LiMn2AsO6 (space group R3), element: Li by PBEsol+U+V (each end's U and V by linear response) => average potential vs. Li metal for complete Li removal, calculated with PBEsol+U+V 4.53 V